{"formula": "neutral OV center in 3C-SiC with two Ge cap atoms under (−0.5, −0.5, −1.5)% strain", "xc": "r2SCAN with broken-symmetry determinants", "E(S=0) − E(S=1) [eV]": 0.17}